r2SCAN meta-GGA predicts that the (110) surface of Cd2OSe (Cmc21) (10.8 Å film) (remark: doubtful: the cells may differ in a second way, such as a distortion that only some of them made, so their differences needn't come from the stated change) has a specific surface energy of 0.52 J m⁻².
HSE12 gives the (0 0 1) facet of Zn2Au5 (C2/c) (film thickness 7.3 Å) (remark: doubtful: it includes the strain energy of another functional's geometry) a specific surface energy of 0.93 J m⁻².